First-principles data

[r2SCAN molecular dynamics] clean (100) surface of iron, recoil ejection of Fe from the surface, one recoil event of 5.865 eV, momentum normal to the surface and toward the vacuum, outermost Fe held to the surface by 9 Fe–Fe bonds, 0.65 nm² cell at 0 K: force pulling the Fe atom back toward the surface at 137.11 fs = 0.34 eV/Å, force pulling the Fe atom back toward the surface at 170.74 fs = 0.24 eV/Å